DFT-PBE gives UB2C (R-3m, rhombohedral) a density ρ of 10.25 g/cm³, an E_compound − E_competing phases of 55 meV per atom, a cohesive energy per atom of 7.04 eV/atom and a D(EF) of 0.63 per eV per atom. r2SCAN+U gives MnCsO4 (Pnma, orthorhombic) a density ρ of 3.64 g/cm³ and an E_compound − E_competing phases of 61 meV per atom. Experiment gives it a density of 3.597 g/cm³ (orthorhombic). DFT-r2SCAN gives hexagonal LiSrPO4 (P63) a density ρ of 3.47 g/cm³, an E_compound − E_competing phases of 41 meV per atom and a cohesive energy per atom of 5.49 eV/atom. DFT-PBE predicts that La3PbN (Pm-3m) has a density ρ of 7.81 g/cm³, a cohesive energy per atom of 5.10 eV/atom and a D(EF) of 0.68 per eV per atom. DFT-PBE predicts that BiLaSe3 (Pnma, orthorhombic) has a density ρ of 6.72 g/cm³, an E_compound − E_competing phases of 38 meV per atom and a cohesive energy per atom of 4.10 eV/atom. DFT-r2SCAN gives MoB3P5 (P3m1, trigonal) (without spin polarization) a density ρ of 3.97 g/cm³, a cohesive energy per atom of 5.02 eV/atom and a D(EF) of 0.031 per eV per atom. DFT-PBE predicts that Ni3Sn2 (Pnma) has a density ρ of 8.94 g/cm³, an E_compound − E_competing phases of -25 meV per atom, a cohesive energy per atom of 4.37 eV/atom and a D(EF) of 0.65 per eV per atom. DFT-r2SCAN predicts that PdGdP (Pnma, orthorhombic) has a density ρ of 8.88 g/cm³, an E_compound − E_competing phases of 30 meV per atom, a cohesive energy per atom of 5.16 eV/atom and a D(EF) of 0.04 per eV per atom.